First-principles data

palladium gallium phosphide Pd5GaP (space group P4/mmm) by DFT-r2SCAN → width of hyperbolic range 0.00 eV, mean interband ε2 from 800 to 2500 nm 39
SrPdAu (space group Imma) by DFT-r2SCAN → width of hyperbolic range 0.00 eV, mean interband ε2 from 800 to 2500 nm 37
intermetallic ErPdAl (space group P-62m) by DFT-r2SCAN → width of hyperbolic range 0.00 eV, mean interband ε2 from 800 to 2500 nm 31
HfV4Mo5 (space group P4/mmm) by DFT-r2SCAN → width of hyperbolic range 0.00 eV, mean interband ε2 from 800 to 2500 nm 44
intermetallic Y2Ag3ZnAl4 (space group P-4m2) by DFT-r2SCAN → width of hyperbolic range 0.00 eV, mean interband ε2 from 800 to 2500 nm 26
lanthanum nickel germanide La3Ni4Ge2 (space group C2/m) by DFT-r2SCAN → width of hyperbolic range 0.00 eV, mean interband ε2 from 800 to 2500 nm 40
intermetallic Ti5Ga (space group P-62m) by DFT-r2SCAN → width of hyperbolic range 0.00 eV, mean interband ε2 from 800 to 2500 nm 48
Mg5Sn2 (space group Cmcm) by DFT-r2SCAN → width of hyperbolic range 0.00 eV, mean interband ε2 from 800 to 2500 nm 29
intermetallic Sr2LaMg2In2 (space group R-3m) by DFT-r2SCAN → width of hyperbolic range 0.00 eV, mean interband ε2 from 800 to 2500 nm 30
yttrium aluminum sulfide Y6AlS5 (space group C2/m) by DFT-r2SCAN → width of hyperbolic range 0.00 eV, mean interband ε2 from 800 to 2500 nm 12
NiAs-type BiPt by DFT-r2SCAN → width of hyperbolic range 0.00 eV, mean interband ε2 from 800 to 2500 nm 34
intermetallic Mg8Ag2Sn (space group C2/m) by DFT-r2SCAN → width of hyperbolic range 0.00 eV, mean interband ε2 from 800 to 2500 nm 62
intermetallic Nb15W (space group Cmmm) by DFT-r2SCAN → width of hyperbolic range 0.00 eV, mean interband ε2 from 800 to 2500 nm 14
Mg3Pd3Al (space group R-3m) by DFT-r2SCAN → width of hyperbolic range 0.00 eV, mean interband ε2 from 800 to 2500 nm 45
intermetallic YCuSn (space group P6_3/mmc) by DFT-r2SCAN → width of hyperbolic range 0.15 eV, mean interband ε2 from 800 to 2500 nm 29
intermetallic Sc2IrPdIn4 (space group Amm2) by DFT-r2SCAN → width of hyperbolic range 0.00 eV, mean interband ε2 from 800 to 2500 nm 34
intermetallic Sc2HfRh (space group Cmcm) by DFT-r2SCAN → width of hyperbolic range 0.00 eV, mean interband ε2 from 800 to 2500 nm 38
Mg2Ni3Si2 (space group Pmma) by DFT-r2SCAN → width of hyperbolic range 0.00 eV, mean interband ε2 from 800 to 2500 nm 35
intermetallic LaPd3Ga4 (space group P4/mmm) by DFT-r2SCAN → width of hyperbolic range 0.00 eV, mean interband ε2 from 800 to 2500 nm 35
intermetallic Sc3Pd2AuIn3 (space group P-62m) by DFT-r2SCAN → width of hyperbolic range 0.14 eV, mean interband ε2 from 800 to 2500 nm 26
intermetallic Ca2Ag3Zn4 (space group Fmmm) by DFT-r2SCAN → width of hyperbolic range 0.00 eV, mean interband ε2 from 800 to 2500 nm 56
strontium platinum gallium germanide Sr2Pt3Ga4Ge (space group P-4m2) by DFT-r2SCAN → width of hyperbolic range 0.00 eV, mean interband ε2 from 800 to 2500 nm 36
copper zinc silicide Cu3Zn2Si (space group P6_3/mmc) by DFT-r2SCAN → width of hyperbolic range 0.00 eV, mean interband ε2 from 800 to 2500 nm 28
intermetallic FeCoIr (space group I4mm) by DFT-r2SCAN → width of hyperbolic range 0.00 eV, mean interband ε2 from 800 to 2500 nm 34